Simulation summary

Within RPBE, an adsorbed Co monomer on Rh(111) stretched biaxially by 3% (remark: not checked against measurements) is found to have an adatom migration barrier for hopping in the most favorable direction of 0.217 eV. An In atom (with a share of the trapped electrons; neighbours O at 2.14, 2.14, 2.14 and 2.61 Å; nearest metal In at 2.86 Å; 1.62 Å from the defect) at an O vacancy with one H 2.6 Å away (charge -1; as H on metal; the missing O was bonded to 2 In and 2 Zn; the metals nearest to the vacant site are In at 1.6 Å, In at 2.0 Å, Zn at 2.2 Å, Zn at 2.3 Å and Ga at 3.4 Å) in low-density a-InGaZnO4 (ρ = 5.24 g/cm³) was studied in HSE06 ΔSCF on r²SCAN geometries (remark: not checked against measurements; a learned potential made the glass; metals trap two of the electrons, and in HSE06 such forms are almost never as stable as charge +1; without the cell's charged background, about 0.2 eV higher per unit of positive charge), where its In 3d XPS binding energy shift vs. the mean over In atoms in the defect-free film equals -0.87 eV. An H atom (of a hydroxyl; nearest O at 0.988 and 2.54 Å; its O has Zn at 2.05 Å (which has 4 O), In at 2.16 Å (5 O), In at 2.51 Å (6 O); H at 1.59 Å) at two interstitial H from a split H2 (charge 0; as one H on metal and a hydroxyl; the metals nearest to either H are Zn at 1.7 Å, Zn at 1.8 Å, Zn at 2.2 Å, In at 2.6 Å and In at 2.8 Å) in In-Ga-Zn oxide (amorphous, 2:1:3 metal atomic ratio) was studied in HSE06 on r²SCAN geometries (remark: such values missed their lab check, which had only other elements; a learned potential made the glass), where its ²H quadrupolar coupling constant (C_Q) equals 0.234 MHz and its asymmetry parameter of the nuclear quadrupole interaction equals 0.07. An ordered monolayer of the thiol C6H6S (R-SH → RS* + ½ H2, R = phenyl) on bare WC(0001), ending in W (areal density 3.42 nm⁻², 1-molecule supercell) was studied in BEEF-vdW on rev-vdW-DF2 geometries (remark: not checked against measurements), where its work function of the bare surface equals 5.09 eV. Within RPBE//rev-vdW-DF2, the dissociation of SiH2Cl2* into SiHCl2* and H* on the Si-terminated NiSi2(111) surface precovered with 15.6 Si atoms/nm² (lateral cell area: 1.15 nm²) is found to have a transition-state energy relative to the gas-phase reactant of 1.16 eV and a coverage-induced shift of the transition-state energy from its clean-surface value, both relative to the gas phase of 0.38 eV. Within DD-PBE0 + transition-state theory with r²SCAN prefactors, an interstitial N2 molecule in amorphous In-Zn oxide (In:Zn = 1:1) (mean over sites beside voids) (remark: a learned potential made the glass; not checked against measurements; a lower hop is often missed; one hop doesn't show how mobile it is) is found to have a log10 k for the minimum-barrier hop of N2 to a new site (k in s⁻¹), q = 0, at 100 °C of -8.7, a log10 k for the minimum-barrier hop of N2 to a new site (k in s⁻¹), q = 0, at 250 °C of -2.4 and a log10 k for the minimum-barrier hop of N2 to a new site (k in s⁻¹), q = 0, at 400 °C of 1.0. Within ωB97X-D3(BJ), the gas-phase TS for protolytic formation of Si(NH2)4 from SiBr(NH2)3 and NH3 with release of HBr (reaction step 1 of 2 on the singlet potential energy surface) is found to have an unsigned imaginary frequency νi of 118 cm⁻¹ and a total Hirshfeld charge of the reactant 1 fragment of -0.30 e. the formation of SiF3(OP(O)(OH)2) and Ga(OH)3(H2O) from SiF3(OGa(OH)2(H2O)) and H3PO4 in water (solutes in molecular (undissociated) form, 1 M in pure water, implicit solvation only) was studied in DLPNO-CCSD(T)/CBS//B3LYP-D4 plus ωB97M-V/SMD solvation (remark: checked against only a few measurements), where its ΔrG(25 °C) equals 43.2 kJ mol⁻¹. Substitutional S on the P site at the P core of a Lomer dislocation in InP (No. 216) (Burgers vector 1/2⟨110⟩, line along ⟨110⟩, glide plane (001), core structure: 5/7 ring, one defect per 16.7 Å of line) was studied in r2SCAN (remark: the crystal between the cell's cores is strongly sheared), where its nearest-neighbour distance of S in the bulk, charge state +1 equals 2.65 Å and its Löwdin atomic charge on S in the bulk (q = +1) equals -0.28 e. N-doped amorphous In-Ga-O (one N_O, In:Ga = 1:5) (O site, first coordination shell in the undefected structure: 3 Ga at 1.84, 1.91, 1.95 Å) was studied in DD-PBE0 (remark: a learned potential made the glass; not checked against measurements, and a related check on crystals missed; a single hole may be bound too weakly; one site in one model), where its effective Hubbard correlation energy U of the defect equals 0.06 eV. Within PBEsol, polar o-Hf0.5Zr0.5O2 co-doped on the cation sublattice with Sc (6.25%) and W (3.12%) (0 GPa, one Zr15Hf14Sc2WO64 quasirandom supercell, spatially uniform +P to −P switching, tetragonal pathway) (remark: not checked against measurements) is found to have an energy barrier to polarisation reversal, ΔEb of 59.7 meV per formula unit, a relative energy of the reversed state (initial state = 0, dopants not redistributed) of -0.9 meV per formula unit and a Ps = ΔP/2 along the c axis of 54.0 μC cm⁻². The band of the O-H stretch of hydrogen-bonded OH bonded to Hf (one mode per cell) at the reacting site before the step O-H* + O-Hf(OH)3* → (O)2Hf(OH)2* + H2O (earlier: HfCl4 binds at O-H and loses Cl as HCl, then H2O replaces the grafted group's Cl with OH, releasing HCl (three times)) on amorphous SiO2 with 4.1 OH/nm² (A_cell = 1.5 nm²) was studied in r²SCAN+rVV10 (remark: one small patch, and a learned potential made the glass), where its average length of the stretching bonds equals 0.963 Å, its Cartesian interatomic force constant along the bond equals 49.0 eV/Å² and its hydrogen-to-oxygen distance in the hydrogen bond equals 2.13 Å.